vacant O site in amorphous In–Ga–Sn oxide (In:Ga:Sn = 1:1:1), site-averaged value
functional: r²SCAN
remark: a learned potential made the glass; probably too shallow; leaves out levels buried in the valence band, so may be too shallow; some of its traps are shallow in r2SCAN, and may ionise in a larger cell
occupied Kohn–Sham defect level relative to the CBM, q = 0: -0.71 eV